DFT results

## Co-Pt-Pd-Ni compound Co$_2$Pt$_3$PdNi$_2$ (space group Pmm2), (100)-plane biaxial strain: -1%
DFT (PBE) results
net moment: 0.85 μB/atom